crystal, symmetry, system, experimental value, theory, remark, result
C₂N₂Nb₃Ti, I4/mmm, -, -, r2SCAN+SOC, -, density of states within about 0.2 eV of the Fermi level 0.393 states/eV per atom
Ba-Ag-Al compound BaAg₂Al, R3̄m, in the unit cell of BaCu₂Al, -, PBEsol, -, "density of states within about 0.2 eV of the Fermi level 0.501 states/eV per atom; mean Fermi velocity 6.243 10⁵ m/s; Drude plasma energy (mean over directions) 5.491 eV; Drude plasma energy (in the basal plane) 6.353 eV; Drude plasma energy (along c) 3.123 eV; resistivity times mean free path, ρλ (mean over directions) 13.40 10⁻¹⁶ Ω m²"
manganese chromium boride (MnCrB₂), Amm2, -, -, OFR2, -, density of states within about 0.2 eV of the Fermi level 0.598 states/eV per atom; mean Fermi velocity 2.840 10⁵ m/s; spin polarisation near the Fermi level 15.93 %; largest spin moment on one atom 1.901 μB
beta-molybdenum monoboride, -, -0.5% biaxial strain parallel to (010), -, HSE06, -, "density of states within about 0.2 eV of the Fermi level 0.343 states/eV per atom; mean Fermi velocity 7.478 10⁵ m/s; energy relative to the unstrained cell 0.986 meV/atom; mean in-plane stress, positive in tension -3.109 GPa"
TaNbCS2, C2/m, -, -, rVV10, -, density of states within about 0.2 eV of the Fermi level 0.294 states/eV per atom; shear modulus (Hill average) 43.66 GPa; Young's modulus (Hill average) 109.4 GPa; Poisson's ratio (Hill average) 0.253
D03-ordered triiron aluminide, -, +1% biaxial strain parallel to (001), "unstrained Fe3Al (D03, Fm-3m): ordered moment = 1.46 μB (for Fe, 298 K, A site, neutron diffraction)", SCAN, -, "density of states within about 0.2 eV of the Fermi level 0.685 states/eV per atom; mean Fermi velocity 3.711 10⁵ m/s; spin polarisation near the Fermi level -47.86 %; largest spin moment on one atom 2.505 μB; energy relative to the unstrained cell -8.810 meV/atom; mean in-plane stress, positive in tension -4.628 GPa"
Mn-Fe-Sn compound Mn₂FeSn, F4̄3m, -, -, HSE06, -, density of states within about 0.2 eV of the Fermi level 0.468 states/eV per atom; spin polarisation near the Fermi level -65.53 %; largest spin moment on one atom 4.288 μB
Sc-Au-In compound ScAuIn₅, P4/mmm, -, -, PBEsol, -, density of states within about 0.2 eV of the Fermi level 0.473 states/eV per atom; shear modulus (Hill average) 10.55 GPa; Young's modulus (Hill average) 30.10 GPa; elastic constant C11 94.16 GPa; elastic constant C12 43.31 GPa; elastic constant C13 63.75 GPa
dysprosium iridium silicide (DyIrSi₃), I4mm, -, "ordered moment = 8.7 μB (for Dy, average moment, incommensurate modulated structure, 161Dy Mossbauer)", PBEsol+SOC, -, "density of states within about 0.2 eV of the Fermi level 1.545 states/eV per atom; largest spin moment on one atom 4.500 μB; largest orbital moment on one atom, in size 2.847 μB"
Li-Cu-In compound LiCu₆In, P6̄m2, -, -, HSE06, -, density of states within about 0.2 eV of the Fermi level 0.175 states/eV per atom
Ti-Pt-Zn compound Ti₃PtZn₂, P4mm, -, -, LDA, -, density of states within about 0.2 eV of the Fermi level 0.688 states/eV per atom
iron zinc silicide (Fe₆ZnSi), P4/mmm, -, -, r2SCAN, -, density of states within about 0.2 eV of the Fermi level 0.532 states/eV per atom; spin polarisation near the Fermi level -31.03 %; largest spin moment on one atom 2.643 μB
C₂NTi₃, I4/mmm, -, -, MS-PBEl, -, density of states within about 0.2 eV of the Fermi level 0.247 states/eV per atom
AlC₂Hf₄P, P6̄m2, in the unit cell of Hf₄InPC₂, -, TM, -, density of states within about 0.2 eV of the Fermi level 0.407 states/eV per atom
MoPtNi2, I-4m2, -, -, HSE06, -, density of states within about 0.2 eV of the Fermi level 0.561 states/eV per atom; mean Fermi velocity 4.120 10⁵ m/s
W-Co-Ni compound WCo₂Ni, I4/mmm, -, -, PBEsol, -, density of states within about 0.2 eV of the Fermi level 1.177 states/eV per atom; mean Fermi velocity 2.194 10⁵ m/s; shear modulus (Hill average) 135.8 GPa; Young's modulus (Hill average) 353.4 GPa; elastic constant C11 406.9 GPa; elastic constant C12 239.5 GPa
tantalum silicide (Ta₅Si), R3̄m, -, -, HSE06, -, density of states within about 0.2 eV of the Fermi level 0.424 states/eV per atom
Gd-Sc compound GdSc₄, I4/mmm, -, -, PBEsol+SOC, not the ground state, "density of states within about 0.2 eV of the Fermi level 1.805 states/eV per atom; largest spin moment on one atom 6.869 μB; largest orbital moment on one atom, in size 0.051 μB"
Ru-Ni-Al compound Ru₂NiAl₃, P3̄m1, under 5 GPa pressure, -, WC, -, density of states within about 0.2 eV of the Fermi level 0.231 states/eV per atom
palladium cadmium selenide (Pd₅CdSe), P4/mmm, in the unit cell of Pd₅InSe, -, r2SCAN, -, density of states within about 0.2 eV of the Fermi level 0.303 states/eV per atom
Mo-Au compound MoAu₅, Cmmm, -, -, AM05, not the ground state, density of states within about 0.2 eV of the Fermi level 0.845 states/eV per atom; spin polarisation near the Fermi level -12.45 %; largest spin moment on one atom 1.508 μB
RuAg, P3m1, -, -, r2SCAN, -, density of states within about 0.2 eV of the Fermi level 0.788 states/eV per atom; spin polarisation near the Fermi level -15.72 %; largest spin moment on one atom 1.234 μB; Drude plasma energy (mean over directions) 6.028 eV; Drude plasma energy (in the basal plane) 6.753 eV; Drude plasma energy (along c) 4.220 eV
Sr-Pd compound SrPd₅, P6/mmm, -, -, WC+SOC, -, density of states within about 0.2 eV of the Fermi level 0.906 states/eV per atom
Zr-Ti-Pd compound ZrTi₂Pd, P4/mmm, -, -, PBEsol, -, density of states within about 0.2 eV of the Fermi level 0.961 states/eV per atom; mean Fermi velocity 2.842 10⁵ m/s; shear modulus (Hill average) 57.18 GPa; Young's modulus (Hill average) 149.6 GPa; elastic constant C11 205.0 GPa; elastic constant C12 95.50 GPa